Simulation summary

According to DFT-PBEsol, Hg1 In1 (space group R-3m) has a lowest zone-center optical phonon frequency (negative if imaginary) of 64.15 1/cm.
At the rVV10 level, Ge1 S2 Sb2 Te2 (space group R3m) shows a lowest zone-center optical phonon frequency (negative if imaginary) of 35.91 1/cm.
According to PET-MAD-S 1.6 (machine-learned potential), Al5GaP6 (space group P31m) (-1.6% biaxial strain in the (0001) plane) has a lowest zone-center optical phonon frequency (negative if imaginary) of 104.5 1/cm.
According to r2SCAN+D4, La2O3 (lanthanum oxide) (space group P-3m1) (-2.4% (10-10) biaxial strain) has a lowest zone-center optical phonon frequency (negative if imaginary) of 106.7 1/cm.
According to DFT (LDA), AlB2-type hafnium diboride (+1.6% (0001) biaxial strain) has a lowest zone-center optical phonon frequency (negative if imaginary) of 454.5 1/cm.
At the DFT-PBEsol level, TiN (titanium nitride) (-1.5% uniaxial strain parallel to [001]) shows a lowest zone-center optical phonon frequency (negative if imaginary) of 526.1 1/cm.
According to PET-OMat-S (machine-learned potential), Ge1 Ni3 Pt1 Si3 (space group Pm) has a lowest zone-center optical phonon frequency (negative if imaginary) of 105.9 1/cm.
At the SevenNet-0 (machine-learned potential) level, LuTaO4 (lutetium tantalate) (space group P-4m2) shows a lowest zone-center optical phonon frequency (negative if imaginary) of -122.5 1/cm.
According to PET-OMat-S (machine-learned potential), Au4 Cu3 Pd1 Sn4 (space group C2/m) has a lowest zone-center optical phonon frequency (negative if imaginary) of 20.36 1/cm.
At the PET-OMat-S (machine-learned potential) level, Ge1 Ir1 Ni3 Si3 (space group Pm) shows a lowest zone-center optical phonon frequency (negative if imaginary) of 115.3 1/cm.
According to DFT-PBE, ordered AlP0.5As0.5 (space group P-4m2) (-1.2% (001) biaxial strain) has a lowest zone-center optical phonon frequency (negative if imaginary) of 118.4 1/cm and an average electronic part of the relative permittivity of 8.800.
At the PET-OMAD-S (machine-learned potential) level, GaAlP2 (space group P3m1) shows a lowest zone-center optical phonon frequency (negative if imaginary) of 82.06 1/cm.
In experiments on unstrained SnO (P4/nmm), the refractive index is 2.78 (at 589 nm). At the PBE+D3(BJ) level, SnO (tin monoxide) (space group Pmn21) (shear strain of +0.75% between the [001] and [100] directions) shows a lowest zone-center optical phonon frequency (negative if imaginary) of 95.73 1/cm, an average electronic part of the relative permittivity of 7.474 and a zero-frequency electronic refractive index (directional average) of 2.734.
According to DFT-PBE, InScAl2N4 (space group P3m1) (at 3 GPa) has a lowest zone-center optical phonon frequency (negative if imaginary) of 82.63 1/cm and an average electronic part of the relative permittivity of 5.816.
At the DFT-PBEsol level, Hf1 O4 Sn1 (space group Cmmm) (at 7.5 GPa) shows a lowest zone-center optical phonon frequency (negative if imaginary) of 83.01 1/cm and an average electronic part of the relative permittivity of 4.448.
According to MACE-MPA-0 (machine-learned potential), Mn5CuSe6 (space group R-3) (remark: not the ground state) has a lowest zone-center optical phonon frequency (negative if imaginary) of 36.22 1/cm.